DFT results

DFT-PBEsol gives a neutral v_Co center (8-fold site) in monoclinic Co2Fe5Ni (space group Pm) (32-atom cell, chemical potentials of the pure elements) a formation energy of 1.93 eV.
optPBE-vdW gives a neutral v_Au center (9-fold site) in orthorhombic AlAu2 (space group Cmc21) (supercell size: 36 atoms, chemical potential limit: Al-rich) (remark: doubtful: it includes the strain energy of another functional's geometry) a formation energy of -0.23 eV.
SOGGA11 gives a neutral v_Co center in tetragonal CCoCuLa2 (space group P4/mmm) (30-atom cell, chemical potentials of the pure elements) (remark: doubtful: it includes the strain energy of another functional's geometry) a formation energy of 3.41 eV.
DFT-PBEsol predicts that a neutral Ca_Pd center (site 3 of 3) in orthorhombic AgCa6Pd5 (space group Cmmm) (36-atom cell, chemical potentials of the pure elements) has a formation energy of 1.68 eV.
DFT-r2SCAN predicts that a neutral In_Zr center (site 2 of 5) in tetragonal ordered Zr3In0.75Ga0.25 (space group P4/mmm) (32-atom cell, chemical potentials of the pure elements) has a formation energy of -0.42 eV.
PET-OMat-S (machine-learned potential) gives a neutral v_Ni center (site 2 of 3) in tetragonal Ca2Ni3P4 (space group P-4m2) (36-atom cell, chemical potentials of the pure elements) a formation energy of 1.19 eV.
rVV10 gives a neutral v_W center (site 1 of 4) in trigonal ordered WS0.5Se1.5 (space group P3m1) (48-atom cell, chemical potentials of the pure elements) a formation energy of 4.06 eV.
DFT-HSE06 gives a neutral Zr_i center in tetragonal Ga2InZr2 (space group P4/mbm) (30-atom cell, chemical potentials of the pure elements) (remark: doubtful: it includes the strain energy of another functional's geometry) a formation energy of 0.35 eV.
SCAN predicts that a neutral Hf_Ti center in cubic ordered Hf0.5Ti0.5Cr2 (space group F-43m) (24-atom cell, chemical potentials of the pure elements) (remark: doubtful: it includes the strain energy of another functional's geometry) has a formation energy of 0.01 eV.
DFT-PBEsol predicts that a neutral v_Ga center in tetragonal Ag9Ga2Sn (space group P4/mmm) (24-atom cell, chemical potentials of the pure elements) (remark: doubtful) has a formation energy of 0.77 eV.
PET-MAD-S 1.6+D3(BJ) (machine-learned potential) predicts that a neutral W-on-Li antisite in LiNbWO6 (space group P-421m) (36-atom cell, from the pure elements) has a formation energy of 2.86 eV.
DFT-PBEsol predicts that a neutral v_O center in cubic Cu3O4Y (space group Pm-3n) (32-atom cell, chemical potentials of the pure elements) has a formation energy of 2.54 eV.
DFT-PBEsol predicts that a neutral Si_Fe center (next to 2 Mn and 6 Si) in trigonal FeMnSi (space group P3m1) (36-atom cell, chemical potentials of the pure elements) (remark: not the ground state) has a formation energy of 2.02 eV.
vdW-DF3-opt1 predicts that a neutral C_i center in trigonal Ba3BiO9Sc2 (space group P-3m1) (30-atom cell, chemical potentials of the pure elements) (remark: doubtful: it includes the strain energy of another functional's geometry) has a formation energy of -1.87 eV.
r2SCAN+D4 gives a neutral v_O center (next to 1 Cd and 3 Zn) in orthorhombic CdO6Zn5 (space group C222) (24-atom cell, chemical potentials of the pure elements) (remark: doubtful: it includes the strain energy of another functional's geometry) a formation energy of 3.66 eV.
DFT-PBEsol gives a neutral Ca_Ga center in trigonal Au6CaGa2 (space group P-31m) (27-atom cell, chemical potentials of the pure elements) a formation energy of -0.57 eV.
DFT-PBEsol gives a neutral Hf vacancy (site 1 of 3) in Hf5CrN6 (space group P2/m) (24-atom cell, from the pure elements) (remark: doubtful) a formation energy of 2.67 eV.
SG4 gives a neutral H_i center in monoclinic CGe5Sn2 (space group Pm) (32-atom cell, chemical potentials of the pure elements) (remark: doubtful: it includes the strain energy of another functional's geometry) a formation energy of -0.41 eV.
DFT-HSE06 gives a neutral Pd vacancy in CaPtPdGa2 (space group I-4m2) (25-atom cell, from the pure elements) (remark: doubtful: it includes the strain energy of another functional's geometry) a formation energy of 1.29 eV.
DFT-r2SCAN gives a neutral v_Mg center in tetragonal ordered Ba1.5Ca0.5Mg (space group P4/mmm) (24-atom cell, chemical potentials of the pure elements) a formation energy of 0.60 eV.
MACE-MPA-0 (machine-learned potential) predicts that a neutral H interstitial in HfSn3O8 (space group Immm) (24-atom cell, from the pure elements) has a formation energy of -0.17 eV.
DFT-PBEsol gives a neutral Y vacancy (11-fold site) in Y6PdBi2 (space group P31m) (27-atom cell, from the pure elements) a formation energy of 1.85 eV.
optPBE-vdW predicts that a neutral Ga-on-Sb antisite (site 3 of 4) in InGa6P3Sb4 (space group Cm) (42-atom cell, from the pure elements) (remark: doubtful: it includes the strain energy of another functional's geometry) has a formation energy of 0.58 eV.
MACE-MPA-0 (machine-learned potential) gives a neutral S_i center in triclinic SZr3 (space group P1) (supercell size: 32 atoms, chemical potential limit: S-rich) a formation energy of -0.64 eV.